Computed values

Formula, Symmetry, System, Functional, Calculated smallest direct gap [eV]
Sn2SSe, Pmn21, -, GW (G0W0@PBE), 1.113
cubic perovskite CaSnO3, "Pm-3m, cubic", at 10 GPa, PW91, 3.330